Simulation summary

tetragonal BeAgAuGeO4 (I-4, No. 82) by PBEsol+D3 (remark: doubtful: it includes the strain energy of another functional's geometry) => enthalpy of mixing ΔH_mix from the I-4 end members BeAg2GeO4 and BeAu2GeO4 -10.27 meV/atom